DFT results

Q: What does r²SCAN+D3(BJ)+SOC give for C₁₀H₆Te₂ (P1̄, no. 2)?
A: The conduction-band effective mass is 1.89 m_0.

Task: estimate the PBEsol+D3(BJ) result for Hg₃Te₄Zn (Pmm2, no. 25) (remark: doubtful: it includes the strain energy of another functional's geometry).
Answer: energy relative to the I4̄2m ordering 2.795 meV/atom